Crystal; Case; Theory; Remark; Result
interstitial H in amorphous In-Sn-Zn oxide (In:Sn:Zn = 3:1:2); 145-atom sample no. 2, Fermi level at the conduction band minimum, against ½H2; HSE; "a learned potential made the glass; not checked against measurements; includes a lasting rearrangement of the glass"; most-stable-site formation energy (charge -1, OH plus two adjacent trapped electrons) 0.14 eV
hydrogen interstitial defect in a-In-Hf-O, In/Hf = 5/1; 155-atom sample no. 6, Fermi level at the conduction band minimum, against ½H2; HISS; "a learned potential made the glass; not checked against measurements"; "lowest defect formation energy over all sites, charge state +1 -1.11 eV; most-stable-site formation energy (charge -1, only hydridic H counted at -1) 0.47 eV"